* HgI₆In₂Pa [R3]: r²SCAN+rVV10 ΔHf -0.70 eV/atom